{"compound": "Fe2TeS6", "space_group": "P42/mnm", "system": "pressure: 5 GPa", "method": "PBEsol", "calculated band-gap energy [eV]": 0.00}
{"compound": "ordered Hg0.4Mg0.6S0.2Se0.8", "space_group": "R3m", "system": "under uniaxial strain of +2.4% in the [0001] direction, other dimensions fixed", "method": "HSE06", "calculated band-gap energy [eV]": 0.99}
{"compound": "SnPd2", "space_group": "Cmc21", "method": "HSEsol", "calculated band-gap energy [eV]": 0.00, "measured": "SnPd2 (C37, Pnma): band gap = 0 eV (a metal, no gap)"}
{"compound": "Ba2HgSbBi", "space_group": "Cmc21", "system": "-1.5% (001) biaxial strain", "method": "HSE06", "calculated band-gap energy [eV]": 0.26}
{"compound": "Ni3Nb4", "space_group": "P6/mmm", "method": "HSE06", "calculated band-gap energy [eV]": 0.00}
{"compound": "Sb2Se2Te", "space_group": "R-3m", "method": "r2SCAN+D4", "calculated band-gap energy [eV]": 0.53}
{"compound": "C14H12O8S4", "space_group": "P-1", "method": "DD-r2SCANH", "calculated band-gap energy [eV]": 2.77}
{"compound": "C4H5NO4S", "space_group": "P-1", "method": "HSE06+D3(BJ)", "calculated band-gap energy [eV]": 4.75}